Computed values

* OH on the unpassivated, W-terminated (0001) surface of WC, molecularly adsorbed at 1.14 per nm²: r2SCAN+rVV10 (remark: at best metastable, as a reacted form is lower in r2SCAN+rVV10) length of the shortest adsorbate-to-surface O-W bond 2.17 Å, largest Δr(O–H) upon adsorption -0.010 Å